formula	case	method	remark	longest Si-H bond length within the adsorbate [Å]	Si-Cl bond length within the adsorbate [Å]
SiH3Cl adsorbed on Si-terminated TaSi2(10-12) precovered with 15.7 F per nm²	1.53 nm² cell	rev-vdW-DF2	the surface itself rearranges; the layer rearranges into a lower form than its reference; an adsorbed state may be short-lived; it may split as it lands; the layer has a lower arrangement that the search missed; the search may have missed a lower arrangement of the layer; may include a further rebuilding of the surface	1.49	2.09